{"formula": "Be2(NH3)B4N4F4", "sg": "R3", "case": "start: r²SCAN", "xc": "GW (G0W0 from r2SCAN)", "calculated band-gap energy [eV]": 6.95}